{"compound": "chlorinated α-Al2O3(0001), with 5.1 terminal Cl and 5.1 bridging OH per nm²", "system": "recoil ejection of AlCl from the surface, kick along the outward normal to the group fragment of 1 Al and 1 Cl as a whole, which has 3 Al-O bonds to the surface and whose Al lies 2.09 Å below the highest atom, 1.37 nm² cell at 0 K, one trajectory after a recoil of 20.64 eV", "method": "r²SCAN molecular dynamics", "largest displacement in the slab (as the fragment of 1 Al and 1 Cl comes clear) [Å]": 0.51}